DFT results

We ran DFT-HSE06 on the (100) surface plane of HfNbAg [#129] (t_film = 6.8 Å) and found that its calculated band gap is 0.00 eV. When the (001) surface plane of MgHgO₂ [#15] (t_film = 5.3 Å) is calculated with DFT-HSE06, the calculated band gap is 3.96 eV. We ran DFT-HSE06 on Ga₄Al₂N₃As₂P [#146] and found that its calculated band gap is 0.00 eV. When the (112̄0) surface plane of TiTaZnC [#160] (t_film = 7.7 Å) is calculated with GAM, the calculated band gap is 0.00 eV. When the (110) surface of IrCoGe2 [P4/mmm] (6.2 Å film) is calculated with PBEsol+DMFT, the calculated band gap is 0.00 eV. When the (010) surface plane of Ta₃Pd [#65] (t_film = 11.0 Å) is calculated with r2SCAN+SOC, the calculated band gap is 0.00 eV. We ran DFT-HSE06 on Ge₄Se₇O [#1] and found that its calculated band gap is 2.24 eV. When the (111) surface plane of SmTl₃ [#221] (t_film = 5.5 Å) is calculated with DFT-PBEsol, the calculated band gap is 0.00 eV. We ran DFT-r2SCAN on MnPd₄Cu₃Ni [#42] and found that its calculated band gap is 0.00 eV. When Zr₂PdAl₃ [#194] is calculated with DFT-HSE06, the calculated band gap is 0.00 eV. When PbN3Br [P21/m] is calculated with DFT-r2SCAN, the calculated band gap is 3.23 eV. When a slab cut parallel to the (001) plane of ZrPdIn₂ (thickness ≈ 10 Å, indices referred to the ordered cell, Ga substituted for the outermost In) is calculated with DFT-HSE06, the calculated band gap is 0.00 eV. We ran r2SCAN+rVV10 on the (110) surface plane of Rh₄Co [#87] (t_film = 12.5 Å) and found that its calculated band gap is 0.00 eV. We ran vdW-DF-cx on the (010) surface of Y3Sc2InN6 [Cmmm] (21.3 Å film) and found that its calculated band gap is 0.31 eV. When Y2TeS [R3m] is calculated with DFT-HSE06, the calculated band gap is 0.00 eV. We ran HISS on the (100) surface plane of Cd₂Zn₃SSe₄ [#5] (t_film = 4.6 Å) and found that its calculated band gap is 2.62 eV. When V₄SnC₂Se [#187] is calculated with DFT-HSE06, the calculated band gap is 0.00 eV. When BaAl₂Te₄ [#125] is calculated with BLYP+D3, the calculated band gap is 1.88 eV. When the (001) surface of CoPt4Cu5 [P-1] (11.3 Å film) is calculated with DFT-HSE06, the calculated band gap is 0.00 eV. When Mo₂SSe₃ [#26] is calculated with DFT (LDA), the calculated band gap is 0.89 eV. We ran DFT-HSE06 on Ag₂RhAu [#65] and found that its calculated band gap is 0.00 eV. When the (112̄0) surface plane of AgCu₄Al₃ [#156] (t_film = 5.5 Å) is calculated with DFT-PBEsol, the calculated band gap is 0.00 eV. When PbTi₂O₅ [#59] is calculated with HSE12s, the calculated band gap is 4.25 eV. We ran DFT-HSE06 on V₂WSi₆ [#21] and found that its calculated band gap is 0.00 eV.